Computed values

SrGaSi [Pmmm] | GGA-PBEsol | cell volume per atom 23.2 Å³ per atom
HfTi3Al2 [P-3m1] | DFT-LDA (remark: doubtful: it includes the strain energy of another functional's geometry) | formation energy -0.32 eV/atom
Mo2PtRh [I4/mmm] | HSE | calculated bandgap energy 0.00 eV
Co2FeAl [Fm-3m] | SevenNet-l3i5 (machine-learned potential) | cell volume per atom 11.6 Å³ per atom
AgZn5 [P-62m] | rVV10 | cell volume per atom 15.6 Å³ per atom
TiWB [Cmcm] | optB86b-vdW | cell volume per atom 12.2 Å³ per atom
CsKMnF2Cl4 [I-4m2] | rMS-RPBEl | magnetization M 0.33 μ_B/atom
Ta2W2Mo [I4mm], uniaxial [100] strain of +3% | EAM (force field) | min. optical phonon freq. at Γ (imag. as negative) 90.09 cm-1
BeLi2SiTe4 [I-4] | GGA-PBEsol | elastic modulus C13 29.14 GPa | elastic modulus C33 41.39 GPa | elastic modulus C44 21.81 GPa | Poisson's ratio (Voigt–Reuss–Hill average) 0.316 | speed of sound (longitudinal, polycrystalline) 3.440 km s⁻¹ | polycrystalline shear wave velocity 1.784 km s⁻¹
AuCu4 [I4/m] | PET-OMat-S (machine-learned potential) | cell volume per atom 13.1 Å³ per atom
HfZrWC2 [R3m] | GGA-PBEsol | incompressibility 231 GPa
Al4TiSnO10 [Amm2] | r²SCAN+D3(BJ)-ATM | average electron effective mass 4.32 mₑ
1T-TaSe2 | r²SCAN+D3(BJ) | unit cell dimension a 3.482 Å | lattice constant c 6.279 Å | mass per unit volume 8.538 g/cm3 | mean NN distance 2.590 Å [experimental value: a = 3.477, c = 6.263 Å (1T), density = 8.569 g/cm³ (1T)]
Ba2In2O5 [Ima2], (001) plane strained biaxially by +2% | MS-B86bl | E_strain 6.619 meV per atom | mean in-plane stress σ∥ (positive = tensile) 3.235 GPa
BaSrLa4Cd2O10 [I422] | GGA-PBEsol | min. optical phonon freq. at Γ (imag. as negative) -50.28 cm-1 | direction-averaged optical dielectric constant 4.944 | n_avg (long-wavelength limit, mean over directions) 2.223 | signed birefringence (nε − nω) 0.016
SiGe3O8 [P-4], (001) plane strained biaxially by +1.2% | r²SCAN50 | calculated bandgap energy 10.08 eV
AgMnInS3 [P1], (001) plane strained biaxially by -1% | r²SCAN | magnetization M 0.00 μ_B/atom
Cu2ZnZrSe4 [I-42m], [001]–[100] shear strain: +3% | GGA-PBEsol | E_strain 0.657 meV per atom | shear stress component 0.323 GPa
LuInSe2 [R3m], (0001) plane strained biaxially by -0.5% | HSE | calculated bandgap energy 1.02 eV
ScY2AlO6 [C2/m] | r²SCAN | formation energy -3.69 eV/atom
GeB2Se4 [I422] | r²SCAN | formation energy -0.07 eV/atom
In2GeBr2I2 [C2/m] | GGA-PBEsol | mass per unit volume 5.135 g/cm3 | mean NN distance 2.977 Å | unit cell dimension a 15.40 Å | unit cell dimension b 4.173 Å | lattice constant c 7.844 Å | conventional-cell β 113.3 deg
Pd2NiSn [Fm-3m] | MACE-MPA-0 (machine-learned potential) | formation energy -0.34 eV/atom
MoRuCu [I4mm], on the lattice of TaRuCu | HSE | calculated bandgap energy 0.00 eV